* MgB (magnesium boride) [R-3m]: r²SCAN volume per atom 12.6 Å3/atom
* Y₂Ge (yttrium germanide) [Pnma], (100)-oriented surface: r²SCAN adsorption energy of intact N₂ (r²SCAN) -3.89 eV
* La-Pt-Ag compound La₆PtAg₅ [Cmmm]: r²SCAN total magnetic moment per atom 0.00 Bohr magnetons per atom
* Ba₃Lu₂O₆ (barium lutetium oxide) [I4/mmm], ion: Cu, by: interstitial, directions: 1: a learned potential (on structures that it relaxed and DFT didn't) ML-potential diffusion barrier for interstitial copper along the most favourable path 0.387 eV